Simulation summary

We ran r²SCAN on Co4Ga3Al (P4/mmm) and found that its mean onsite force constant of the cobalt atoms is 159 N/m, its mean onsite force constant of the gallium atoms is 169 N/m and its mean onsite force constant of the aluminum atoms is 172 N/m.
We ran r²SCAN on Mg4Sb2O9 (P-3c1) and found that its mean onsite force constant of the magnesium atoms is 170 N/m, its mean onsite force constant of the antimony atoms is 605 N/m and its mean onsite force constant of the oxygen atoms is 234 N/m.
We ran r2SCAN+U on Fe2Ge3O8 (C2/m) and found that its mean onsite force constant of the iron atoms is 161 N/m, its mean onsite force constant of the germanium atoms is 443 N/m and its mean onsite force constant of the oxygen atoms is 254 N/m.
When Mg2Al3CrS8 (R-3m) is calculated with r²SCAN, the mean onsite force constant of the magnesium atoms is 121 N/m, the mean onsite force constant of the aluminum atoms is 137 N/m, the mean onsite force constant of the chromium atoms is 195 N/m and the mean onsite force constant of the sulfur atoms is 150 N/m.
We ran r²SCAN on BaGa2O4 (Ama2) and found that its mean onsite force constant of the barium atoms is 89 N/m, its mean onsite force constant of the gallium atoms is 386 N/m and its mean onsite force constant of the oxygen atoms is 227 N/m.
When Ge2SbS3 (P21/m) is calculated with r2SCAN+rVV10, the mean onsite force constant of the germanium atoms is 114 N/m, the mean onsite force constant of the antimony atoms is 119 N/m and the mean onsite force constant of the sulfur atoms is 109 N/m.
We ran r²SCAN on La3Si6N11 (P4bm) and found that its mean onsite force constant of the lanthanum atoms is 191 N/m, its mean onsite force constant of the silicon atoms is 557 N/m and its mean onsite force constant of the nitrogen atoms is 356 N/m.
We ran r²SCAN on antifluorite Mg2Sn (Fm-3m) and found that its mean onsite force constant of the magnesium atoms is 58 N/m and its mean onsite force constant of the tin atoms is 100 N/m.
We ran r²SCAN on CaBiO2Cl (P21/m) and found that its mean onsite force constant of the calcium atoms is 118 N/m, its mean onsite force constant of the bismuth atoms is 259 N/m, its mean onsite force constant of the oxygen atoms is 167 N/m and its mean onsite force constant of the chlorine atoms is 40 N/m.
We ran r2SCAN+rVV10 on K6MnS4 (P63mc) and found that its mean onsite force constant of the potassium atoms is 36 N/m, its mean onsite force constant of the manganese atoms is 107 N/m and its mean onsite force constant of the sulfur atoms is 70 N/m.
We ran r2SCAN+U on CoPdTeO6 (P-31c) and found that its mean onsite force constant of the cobalt atoms is 119 N/m, its mean onsite force constant of the palladium atoms is 660 N/m, its mean onsite force constant of the tellurium atoms is 672 N/m and its mean onsite force constant of the oxygen atoms is 244 N/m.
We ran r²SCAN on MgGaF6 (Fm-3m) and found that its mean onsite force constant of the magnesium atoms is 145 N/m, its mean onsite force constant of the gallium atoms is 237 N/m and its mean onsite force constant of the fluorine atoms is 112 N/m.
We ran r²SCAN on La3Y2Ga3O12 (Ia-3d) and found that its mean onsite force constant of the lanthanum atoms is 186 N/m, its mean onsite force constant of the yttrium atoms is 265 N/m, its mean onsite force constant of the gallium atoms is 332 N/m and its mean onsite force constant of the oxygen atoms is 179 N/m.
When C20H12MnN2O4 (C2/c) is calculated with r2SCAN+rVV10, the mean onsite force constant of the nitrogen atoms is 620 N/m, the mean onsite force constant of the hydrogen atoms is 229 N/m, the mean onsite force constant of the manganese atoms is 138 N/m, the mean onsite force constant of the carbon atoms is 797 N/m and the mean onsite force constant of the oxygen atoms is 403 N/m.
We ran r2SCAN+rVV10 on HgCdTe2 (R3m) and found that its mean onsite force constant of the mercury atoms is 62 N/m, its mean onsite force constant of the cadmium atoms is 76 N/m and its mean onsite force constant of the tellurium atoms is 104 N/m.
When NbV2O6 (P1) is calculated with r2SCAN+U, the mean onsite force constant of the niobium atoms is 495 N/m, the mean onsite force constant of the vanadium atoms is 355 N/m and the mean onsite force constant of the oxygen atoms is 227 N/m.